DFT results

| Formula | System | Method | Remark | log10 of the rate per vacant site in s⁻¹ for barrier crossing from the gas phase, 1 Torr and 25 °C | log10 of the rate per vacant site in s⁻¹ for barrier crossing from the gas phase, 1 Torr and 250 °C | log10 of the rate per vacant site in s⁻¹ for barrier crossing from the gas phase, 1 Torr and 600 °C | log10 of the rate coefficient in s⁻¹ for crossing the activation barrier from the adsorbed state, 25 °C |
|---|---|---|---|---|---|---|---|
| Si(111) with one F on each top Si atom | etch step (*Si)3SiF + CF2(g) → (*Si)2SiF-CF2-*Si (CF2 inserting into the Si-Si back bond), cell area 1.15 nm² | transition-state theory on ωB97M-V//r2SCAN+rVV10 with a CCSD(T) cluster correction | r2SCAN+rVV10 missed its lab check on barriers | -6.7 | -3.4 | -1.4 | 2.4 |